H interstitial defect in amorphous InGaZnO4 (mean of the samples) was studied in HSE06 (remark: a learned potential made the glass; not checked against measurements; the RPA puts such levels lower in energy), where its transition level below conduction band (+1/-1, between each charge's most stable site, counting only the hydride at -1) equals -0.85 eV.